Calculated properties

According to r2SCAN meta-GGA, CsRu2P2 (No. 139) has a density ρ of 5.74 g/cc, an energy above the convex hull of competing phases of -95 meV/atom, a cohesive energy Ec of 4.75 eV atom⁻¹ and a density of states at the Fermi level of 0.45 per eV per atom.